compound & system & experimental value & functional & result \\
\hline
thortveitite-type scandium digermanate & - & - & r²SCAN & softest optical mode frequency at q = 0 (negative if unstable) 31.77 1/cm \\
hexagonal InGaO3 & sheared by +2.25% between the [0001] and [11-20] axes & unstrained InGaO3 (β-Ga2O3 type, C2/m): band gap 3.3 eV (approximate) & r2SCAN+D4 & calculated E_g (direct) 2.510 eV \\